[DFT (r2SCAN)] Ca5 Mn1 S6 (C2/m): shear modulus = 42.0 GPa, Young's modulus = 104 GPa, Poisson ratio = 0.23, density = 2.80 g/cm³, hydrostatic bulk modulus = 64.3 GPa, universal anisotropy index = 0.13
[r2SCAN+rVV10] Ag1 Cl6 Lu1 Tl2 (P1̄): mean Bader basin volume (Tl) = 32.2 Å³, mean Bader basin volume (Ag) = 18.6 Å³, mean Bader basin volume (Lu) = 13.0 Å³, mean Bader basin volume (Cl) = 29.4 Å³
[DFT (r2SCAN)] Mg2 Na2 S6 U1 (C2/m): nearest neighbours (U–S) = 2.55 Å, nearest neighbours (Mg–S) = 2.60 Å, nearest neighbours (Na–S) = 2.87 Å
[r2SCAN+rVV10] RbNaAt2 (R-3m): hole mass (in the ab plane) = 2.3 m_e, hole mass (along c) = 2.5 m_e